Relaxed structures from a DFT study of Mo(CO) adsorbed on Mo(110) precovered with 11.6 C per nm²

They can include metastable forms and reference structures, such as a clean host or a free molecule. Learned potentials proposed many of the starting structures, and made any amorphous part.

A slab (C14Mo65O), relaxed in rev-vdW-DF2 with the first 32 atoms held:
80
Lattice="10.9074 0 0 -3.6358 10.2836 0 0 0 25" pbc="T T F"
Mo 0 0 6
Mo 2.727 0 6
Mo 5.454 0 6
Mo 8.181 0 6
Mo -0.909 2.571 6
Mo 1.818 2.571 6
Mo 4.545 2.571 6
Mo 7.272 2.571 6
Mo -1.818 5.142 6
Mo 0.909 5.142 6
Mo 3.636 5.142 6
Mo 6.363 5.142 6
Mo -2.727 7.713 6
Mo 0 7.713 6
Mo 2.727 7.713 6
Mo 5.454 7.713 6
Mo 0.909 1.285 8.226
Mo 3.636 1.285 8.226
Mo 6.363 1.285 8.226
Mo 9.089 1.285 8.226
Mo 0 3.856 8.226
Mo 2.727 3.856 8.226
Mo 5.454 3.856 8.226
Mo 8.181 3.856 8.226
Mo -0.909 6.427 8.226
Mo 1.818 6.427 8.226
Mo 4.545 6.427 8.226
Mo 7.272 6.427 8.226
Mo -1.818 8.998 8.226
Mo 0.909 8.998 8.226
Mo 3.636 8.998 8.226
Mo 6.363 8.998 8.226
Mo 1.794 2.588 10.337
Mo 5.485 0.03 10.418
Mo 8.228 0.052 10.381
Mo -0.015 7.697 10.376
Mo -0.905 10.275 10.377
Mo -0.877 2.536 10.536
Mo 4.472 2.555 10.515
Mo 7.192 2.587 10.544
Mo 6.318 5.103 10.456
Mo 8.993 5.1 10.491
Mo 0.859 5.176 10.512
Mo 3.621 5.183 10.545
Mo -2.686 7.688 10.45
Mo 5.522 7.676 10.508
Mo 2.748 7.789 10.489
Mo -3.562 10.252 10.534
C 7.709 4.093 12.122
C 9.372 0.252 12.213
C 0.756 2.421 12.165
Mo 0.592 9.147 12.469
Mo 2.347 3.832 12.613
Mo 2.414 1.012 12.727
Mo -0.856 3.967 12.746
C 3.768 5.408 12.7
Mo 7.169 6.249 12.736
Mo -0.691 6.698 12.725
C 5.621 7.653 12.725
Mo 4.074 9.029 12.662
Mo 5.291 4.003 12.764
C 0.749 5.176 12.777
Mo 2.133 6.7 12.788
Mo 7.218 8.982 12.826
Mo 5.34 1.065 12.866
Mo 7.915 1.66 12.924
C 3.884 2.448 13.004
Mo -0.31 1.342 13.416
C -2.375 7.515 13.59
C 6.878 0.231 13.999
C 1.112 0.062 14.075
Mo 4.59 6.561 14.103
C 0.649 7.772 14.078
Mo 7.77 3.993 14.188
C 9.313 2.631 14.252
C 6.131 5.223 14.309
Mo -1.203 8.854 14.351
Mo 2.426 8.733 14.649
C 3.239 7.28 15.741
O 3.912 6.414 16.281

A slab (C14Mo65O), relaxed in rev-vdW-DF2 with the first 32 atoms held:
80
Lattice="10.9074 0 0 -3.6358 10.2836 0 0 0 25" pbc="T T F"
Mo 0 0 6
Mo 2.727 0 6
Mo 5.454 0 6
Mo 8.181 0 6
Mo -0.909 2.571 6
Mo 1.818 2.571 6
Mo 4.545 2.571 6
Mo 7.272 2.571 6
Mo -1.818 5.142 6
Mo 0.909 5.142 6
Mo 3.636 5.142 6
Mo 6.363 5.142 6
Mo -2.727 7.713 6
Mo 0 7.713 6
Mo 2.727 7.713 6
Mo 5.454 7.713 6
Mo 0.909 1.285 8.226
Mo 3.636 1.285 8.226
Mo 6.363 1.285 8.226
Mo 9.089 1.285 8.226
Mo 0 3.856 8.226
Mo 2.727 3.856 8.226
Mo 5.454 3.856 8.226
Mo 8.181 3.856 8.226
Mo -0.909 6.427 8.226
Mo 1.818 6.427 8.226
Mo 4.545 6.427 8.226
Mo 7.272 6.427 8.226
Mo -1.818 8.998 8.226
Mo 0.909 8.998 8.226
Mo 3.636 8.998 8.226
Mo 6.363 8.998 8.226
Mo 1.789 2.586 10.322
Mo 5.471 0.018 10.43
Mo 8.231 0.039 10.425
Mo 6.329 5.11 10.415
Mo -0.003 7.697 10.386
Mo -0.902 10.246 10.368
Mo 4.439 2.537 10.491
Mo 9.97 2.59 10.525
Mo 9.021 5.132 10.455
Mo 0.852 5.171 10.508
Mo 3.598 5.182 10.541
Mo -2.688 7.691 10.452
Mo 5.538 7.661 10.506
Mo 2.748 7.781 10.476
Mo -3.562 10.27 10.499
Mo 7.149 2.557 10.663
C 0.747 2.381 12.09
C 9.544 0.119 12.154
Mo 0.667 9.129 12.474
Mo 2.313 3.797 12.625
Mo 2.51 0.935 12.702
C 6.885 2.765 12.729
Mo 5.235 4.027 12.736
C 3.696 5.421 12.682
Mo 7.276 6.149 12.723
Mo -0.717 6.67 12.715
C 5.688 7.571 12.739
Mo 4.073 8.854 12.675
Mo -0.993 3.948 12.779
C 0.68 5.114 12.79
Mo 2.092 6.655 12.767
Mo 7.322 8.875 12.827
Mo 5.418 1.149 12.886
C 3.867 2.434 13.011
Mo 8.106 1.24 13.133
Mo -0.179 1.301 13.414
C -2.35 7.422 13.726
C 3.173 10.262 14.039
C 1.203 -0.001 14.059
Mo 4.616 6.492 14.102
C 0.658 7.742 14.079
Mo 7.691 3.794 14.227
C 9.332 2.502 14.3
C 6.167 5.141 14.282
Mo -1.168 8.781 14.417
Mo 2.439 8.517 14.752
C 3.386 7.157 15.837
O 4.133 6.33 16.342

A slab (C14Mo65O), relaxed in rev-vdW-DF2 with the first 32 atoms held:
80
Lattice="10.9074 0 0 -3.6358 10.2836 0 0 0 25" pbc="T T F"
Mo 0 0 6
Mo 2.727 0 6
Mo 5.454 0 6
Mo 8.181 0 6
Mo -0.909 2.571 6
Mo 1.818 2.571 6
Mo 4.545 2.571 6
Mo 7.272 2.571 6
Mo -1.818 5.142 6
Mo 0.909 5.142 6
Mo 3.636 5.142 6
Mo 6.363 5.142 6
Mo -2.727 7.713 6
Mo 0 7.713 6
Mo 2.727 7.713 6
Mo 5.454 7.713 6
Mo 0.909 1.285 8.226
Mo 3.636 1.285 8.226
Mo 6.363 1.285 8.226
Mo 9.089 1.285 8.226
Mo 0 3.856 8.226
Mo 2.727 3.856 8.226
Mo 5.454 3.856 8.226
Mo 8.181 3.856 8.226
Mo -0.909 6.427 8.226
Mo 1.818 6.427 8.226
Mo 4.545 6.427 8.226
Mo 7.272 6.427 8.226
Mo -1.818 8.998 8.226
Mo 0.909 8.998 8.226
Mo 3.636 8.998 8.226
Mo 6.363 8.998 8.226
Mo -0.016 7.661 10.319
Mo 2.687 0.009 10.43
Mo 5.393 0.026 10.351
Mo 6.36 5.141 10.412
Mo -2.664 7.699 10.392
Mo 0.042 0.008 10.451
Mo 8.198 0.051 10.534
Mo 1.761 2.581 10.477
Mo 7.213 2.618 10.486
Mo 9.985 2.555 10.457
Mo 9.078 5.09 10.522
Mo 0.976 5.183 10.505
Mo 2.763 7.805 10.488
Mo 4.458 2.578 10.552
Mo 3.713 5.202 10.556
Mo 5.571 7.727 10.551
C 7.692 4.103 12.029
C 9.606 0.326 12.234
C 2.619 9.227 12.153
Mo 0.541 8.933 12.427
C 1.283 2.355 12.591
Mo 2.708 3.895 12.649
Mo 5.821 1.025 12.695
Mo -0.193 3.798 12.672
C 4.071 5.487 12.724
Mo 7.425 6.279 12.652
Mo -0.649 6.56 12.654
C 5.883 7.67 12.699
Mo 2.785 0.979 12.839
Mo 8.261 1.993 12.769
Mo 5.653 4.024 12.838
Mo 7.56 8.948 12.802
C 4.297 2.416 12.885
C 1.079 5.356 12.856
Mo 2.429 6.837 12.871
Mo 4.52 9.176 12.999
Mo -0.049 1.248 13.571
C -2.155 7.418 13.754
Mo 8.263 4.226 14.069
Mo 4.965 6.569 14.092
C -2.203 10.23 14.146
C 9.694 2.737 14.216
C 6.464 5.196 14.374
C 3.514 7.954 14.506
Mo 1.963 9.187 14.489
Mo -1.043 8.781 14.632
C 0.729 8.886 15.972
O -0.301 8.634 16.622

A slab (C14Mo65O), relaxed in rev-vdW-DF2 with the first 32 atoms held:
80
Lattice="10.9074 0 0 -3.6358 10.2836 0 0 0 25" pbc="T T F"
Mo 0 0 6
Mo 2.727 0 6
Mo 5.454 0 6
Mo 8.181 0 6
Mo -0.909 2.571 6
Mo 1.818 2.571 6
Mo 4.545 2.571 6
Mo 7.272 2.571 6
Mo -1.818 5.142 6
Mo 0.909 5.142 6
Mo 3.636 5.142 6
Mo 6.363 5.142 6
Mo -2.727 7.713 6
Mo 0 7.713 6
Mo 2.727 7.713 6
Mo 5.454 7.713 6
Mo 0.909 1.285 8.226
Mo 3.636 1.285 8.226
Mo 6.363 1.285 8.226
Mo 9.089 1.285 8.226
Mo 0 3.856 8.226
Mo 2.727 3.856 8.226
Mo 5.454 3.856 8.226
Mo 8.181 3.856 8.226
Mo -0.909 6.427 8.226
Mo 1.818 6.427 8.226
Mo 4.545 6.427 8.226
Mo 7.272 6.427 8.226
Mo -1.818 8.998 8.226
Mo 0.909 8.998 8.226
Mo 3.636 8.998 8.226
Mo 6.363 8.998 8.226
Mo -0.012 7.675 10.315
Mo 1.742 10.27 10.345
Mo 2.663 0.027 10.422
Mo 1.775 2.605 10.381
Mo -2.669 7.68 10.409
Mo 2.813 7.787 10.448
Mo -3.612 10.275 10.437
Mo 8.208 0.075 10.51
Mo 4.469 2.577 10.501
Mo 7.21 2.565 10.5
Mo 6.35 5.111 10.471
Mo 9.035 5.088 10.48
Mo 0.91 5.195 10.525
Mo 3.672 5.2 10.563
Mo 5.548 7.651 10.616
Mo -0.83 2.54 10.67
C 7.876 4.048 12.083
C 2.416 9.104 12.128
C 9.542 0.345 12.209
C 0.906 2.599 12.334
Mo 0.279 9.106 12.549
Mo 2.578 4.008 12.567
Mo 5.482 0.955 12.701
Mo 5.691 3.769 12.709
Mo -0.718 6.744 12.683
Mo 2.1 6.918 12.717
C 5.946 7.768 12.707
Mo 2.536 1.176 12.78
Mo -0.798 4.072 12.823
C 0.851 5.331 12.809
Mo 7.454 6.236 12.787
Mo 7.566 9 12.788
C 4.1 2.485 12.868
Mo 8.012 1.77 13.046
Mo 4.388 9.144 12.986
Mo 4.663 6.274 13.243
Mo -0.199 1.422 13.484
C -2.24 7.483 13.905
C 1.255 0.141 14.118
C 7.027 0.41 14.14
C 6.09 5.219 14.191
C 3.46 7.57 14.232
Mo 7.869 4.068 14.281
C 9.459 2.719 14.358
Mo 2.135 9.107 14.479
Mo -1.152 8.981 14.566
C 2.22 9.111 16.53
O 2.307 9.114 17.683

A slab (C13Mo64), relaxed in rev-vdW-DF2 with the first 32 atoms held:
77
Lattice="10.9074 0 0 -3.6358 10.2836 0 0 0 25" pbc="T T F"
Mo 0 0 6
Mo 2.727 0 6
Mo 5.454 0 6
Mo 8.181 0 6
Mo -0.909 2.571 6
Mo 1.818 2.571 6
Mo 4.545 2.571 6
Mo 7.272 2.571 6
Mo -1.818 5.142 6
Mo 0.909 5.142 6
Mo 3.636 5.142 6
Mo 6.363 5.142 6
Mo -2.727 7.713 6
Mo 0 7.713 6
Mo 2.727 7.713 6
Mo 5.454 7.713 6
Mo 0.909 1.285 8.226
Mo 3.636 1.285 8.226
Mo 6.363 1.285 8.226
Mo 9.089 1.285 8.226
Mo 0 3.856 8.226
Mo 2.727 3.856 8.226
Mo 5.454 3.856 8.226
Mo 8.181 3.856 8.226
Mo -0.909 6.427 8.226
Mo 1.818 6.427 8.226
Mo 4.545 6.427 8.226
Mo 7.272 6.427 8.226
Mo -1.818 8.998 8.226
Mo 0.909 8.998 8.226
Mo 3.636 8.998 8.226
Mo 6.363 8.998 8.226
Mo 4.615 10.236 10.337
Mo 4.569 2.547 10.412
Mo 10.002 2.535 10.406
Mo 6.269 5.138 10.395
Mo 9.007 5.158 10.419
Mo -2.709 7.739 10.426
Mo 0.003 7.753 10.439
Mo -0.894 10.245 10.412
Mo 5.553 0.038 10.503
Mo 1.84 2.581 10.502
Mo 3.597 5.143 10.454
Mo 2.701 7.689 10.464
Mo -3.568 10.277 10.528
Mo 7.279 2.6 10.634
Mo 0.837 5.186 10.582
Mo 5.494 7.656 10.581
C 7.716 4.317 11.89
C 0.479 2.402 12.132
C 5.806 10.243 12.18
C 3.317 2.669 12.262
Mo 3.744 8.634 12.588
Mo 2.369 0.851 12.742
Mo 7.776 1.054 12.745
Mo -1.187 3.81 12.659
Mo -1.003 6.78 12.658
Mo 0.676 9.302 12.676
Mo 5.145 1.76 12.788
Mo 4.501 4.368 12.769
C 0.289 5.246 12.776
Mo 7.028 6.144 12.802
C 5.516 7.559 12.774
Mo 7.283 8.823 12.822
Mo 1.779 3.918 12.962
Mo 1.806 6.714 12.97
C 2.448 10.237 12.957
Mo 10.461 1.214 13.415
Mo 7.116 3.484 13.616
C 3.044 5.347 13.909
C 8.306 7.311 13.9
C 8.842 2.386 13.986
C 0.335 7.788 13.999
C -2.601 10.264 14.085
C 5.957 5.077 14.214
Mo 4.581 6.526 14.314
Mo -1.411 8.69 14.559
